Simulation summary

At the r2SCAN level, the strontium zinc gallium silicide Sr₃ZnGa₃Si₂ (space group P6̄2m) shows an average volume per atom of 23.3 Å3/atom.

According to HSE06, the vanadium nitride V₃N (space group P6₃22) (constrained to the W₃N lattice) (remark: without LO-TO splitting) has a highest-frequency Γ mode without LO–TO splitting of 576 cm-1.